Calculated properties

r²SCAN predicts that orthorhombic In5Bi [Cmmm] has a C_abs/V of a small sphere in water (400–700 nm) of 5.8 μm²/μm³ and a C_abs/V of a small sphere in water (700–1350 nm) of 1.5 μm²/μm³.

r²SCAN gives orthorhombic Y3GaS2 [Immm] a C_abs/V of a small sphere in water (400–700 nm) of 22 μm²/μm³ and a C_abs/V of a small sphere in water (700–1350 nm) of 8.0 μm²/μm³.

r²SCAN predicts that Ti5Sn3O [P63/mcm] has a C_abs/V of a small sphere in water (400–700 nm) of 15 μm²/μm³ and a C_abs/V of a small sphere in water (700–1350 nm) of 5.4 μm²/μm³.

r²SCAN gives orthorhombic Sc2Pd2In [Immm] a C_abs/V of a small sphere in water (400–700 nm) of 18 μm²/μm³ and a C_abs/V of a small sphere in water (700–1350 nm) of 7.2 μm²/μm³.

r²SCAN gives tetragonal ZrPd2Au [I4/mmm] a C_abs/V of a small sphere in water (400–700 nm) of 9.7 μm²/μm³ and a C_abs/V of a small sphere in water (700–1350 nm) of 3.6 μm²/μm³.

r²SCAN gives orthorhombic ZrIrPdCu [Pmmm] a C_abs/V of a small sphere in water (400–700 nm) of 7.0 μm²/μm³ and a C_abs/V of a small sphere in water (700–1350 nm) of 1.8 μm²/μm³.

r²SCAN gives monoclinic Ag3Sn4 [C2/m] a C_abs/V of a small sphere in water (400–700 nm) of 12 μm²/μm³ and a C_abs/V of a small sphere in water (700–1350 nm) of 2.3 μm²/μm³.

r²SCAN predicts that hexagonal La2NiSi3 [P6/mmm] has a C_abs/V of a small sphere in water (400–700 nm) of 14 μm²/μm³ and a C_abs/V of a small sphere in water (700–1350 nm) of 5.0 μm²/μm³.